Computed values

Q: What does r²SCAN+rVV10 on rev-vdW-DF2 geometries give for lone Nb atom on a substrate-free pristine 1H-TaS₂ single layer (remark: this method missed its lab check; noisy, as this method makes the sheet falsely magnetic)?
A: The E_bind at the most favourable binding site, free-atom reference, positive when bound is 5.94 eV and the transition-state energy for penetration relative to the free atom is -2.71 eV.

Q: What does rev-vdW-DF2 on r²SCAN+rVV10 geometries give for one Cr atom on free-standing monolayer 1H-MoS2 with Nb in place of one Mo (remark: the same calculation in r2SCAN+rVV10 missed its lab check)?
A: The E_bind at the most favourable binding site, free-atom reference, positive when bound is 3.02 eV, the transition-state energy for penetration relative to the free atom is 0.37 eV, the energy of the most strongly bound site measured from the adatom state on the pristine sheet is -1.63 eV and the relative energy of the pass-through transition state (zero: adatom on pristine sheet) is 1.75 eV.

Task: estimate the r²SCAN+rVV10 result for isolated Ti atom on a suspended pristine 1T-PtS₂ monolayer (remark: this method missed its lab check).
Answer: E_bind at the most favourable binding site, free-atom reference, positive when bound 6.09 eV and lowest-energy-site energy with respect to bulk titanium -1.21 eV

Q: What does r²SCAN give for the Cu_Al–F_Al pair (with F off-center) in aluminum (Al) in Fm3̄m (cell with 108 lattice sites, actual separation 2.40 Å, nominal site separation 2.82 Å, no bridging host atom, F 2-fold coordinated to Al) (remark: this method missed its lab check on indium's pairs in Cu and Ag; may include binding to the vacancy beside F; may not be converged with the k-mesh)?
A: The binding energy (positive for attraction) is 0.113 eV.

Q: What does rev-vdW-DF2 on r²SCAN+rVV10 geometries give for one lithium atom on an unsupported 1T-ZrS₂ monolayer with two sulfur vacancies, one on each side, at the closest possible distance (remark: the same calculation in r2SCAN+rVV10 missed its lab check; the empty opening is metastable; a site away from the opening is lower)?
A: The E_bind at the most favourable binding site, free-atom reference, positive when bound is 2.84 eV and the energy of the most strongly bound site measured from the adatom state on the pristine sheet is 0.18 eV.

Q: What does r²SCAN+rVV10 give for an isolated Ru atom on suspended defect-free single-layer 2H-MoS₂, strained 2% biaxially in tension (remark: this method missed its lab check)?
A: The E_bind at the most favourable binding site, free-atom reference, positive when bound is 2.97 eV, the transition-state energy for penetration relative to the free atom is -0.72 eV, the lowest-energy-site energy with respect to bulk ruthenium is 3.71 eV and the transition-state energy for passing through the sheet, relative to bulk Ru is 5.95 eV.

Q: What does rev-vdW-DF2 on r²SCAN+rVV10 geometries give for one rhodium atom on an unsupported 1T-PtSe₂ monolayer with two selenium vacancies, one on each side, at the closest possible distance (remark: the same calculation in r2SCAN+rVV10 missed its lab check; a lower state that displaces an atom of the sheet isn't counted)?
A: The E_bind at the most favourable binding site, free-atom reference, positive when bound is 5.07 eV and the energy of the most strongly bound site measured from the adatom state on the pristine sheet is -1.73 eV.

Task: estimate the rev-vdW-DF2 result for lone palladium adatom on suspended monolayer 1H-TaS₂ with a tantalum monovacancy (remark: the same calculation in r2SCAN+rVV10 missed its lab check).
Answer: E_bind at the most favourable binding site, free-atom reference, positive when bound 6.64 eV, transition-state energy for penetration relative to the free atom -4.26 eV, lowest-energy-site energy with respect to bulk palladium -2.61 eV, transition-state energy for passing through the sheet, relative to bulk Pd -0.24 eV, energy of the most strongly bound site measured from the adatom state on the pristine sheet -3.51 eV and relative energy of the pass-through transition state (zero: adatom on pristine sheet) -1.13 eV